Simulation summary

| compound | space group | system | measured | theory | calculated smallest direct gap [eV] |
|---|---|---|---|---|---|
| bismuth antimonate | Cmmm | - | - | rev-vdW-DF2 | 1.783 |
| ordered Mg0.4Zn0.6Se | R3m | constrained to the Mg2Zn3S5 lattice | - | PBE+D3(BJ) | 2.196 |
| NaAgGeO3 | Pmm2 | - | - | vdW-DF | 0.751 |
| YInAl2O6 | R32 | constrained to the LaYAl2O6 lattice | - | DFT (LDA) | 2.128 |
| GaAl2P3 | I-4m2 | (100) in-plane biaxial strain of -2% | - | PBE0@PBE | 3.008 |
| PbFCl-type SrFBr | - | - | - | DFT-HSE06 | 6.287 |
| ZnO | P42/mnm | - | ZnO (P63mc): band gap 3.2 eV (300 K) | GLLB-SC | 2.289 |
| MgBe2Zn3Se6 | P31m | - | - | DFT (LDA) | 2.064 |
| ordered Ge0.1Si0.9 | I-4 | - | - | HSE06@PBE | 1.848 |
| CaCdS2O8 | Amm2 | +1.2% uniaxial strain along [100] | - | HSE06@PBE | 6.010 |
| Hf2ZrGeO8 | Pmm2 | - | - | DFT-PBEsol | 1.117 |
| indium monosulfide | - | nanosheet, +1.5% in-plane uniaxial strain perpendicular to the shortest lattice vector | - | HSE06@PBE | 2.386 |
| ordered In0.5Al0.5N | P3m1 | - | In0.5Al0.5N (alloy, wurtzite, P63mc): optical gap 2.56 eV (film, sputtered on sapphire, degenerate n-type 10^20-10^21 cm-3, Burstein-Moss shifted) | GW (G₀W₀@PBE) | 1.752 |
| AgBiO2 | P4mm | pressure: 6 GPa | - | DFT-HSE06 | 1.397 |
| Al6MoO12 | R-3 | [11-20]–[1-100] shear strain: +3.38% | - | DFT-HSE06 | 3.719 |
| GaB2N2P | Amm2 | - | - | DFT (LDA) | 0.919 |